First-principles data

- hydrogen interstitial near the interface between monoclinic ZrO2(001) and amorphous SiO2, distance to interface 1 = 0.4 Å, in a-SiO2, CN(O) = 1 at q = +1, CN(Zr) = 2 at q = -1: TASK (remark: one site in one model; its depth differs with its charge; the same calculation in HSE06 missed its lab check) (+1/-1) charge transition level above the VBM of monoclinic ZrO2 3.74 eV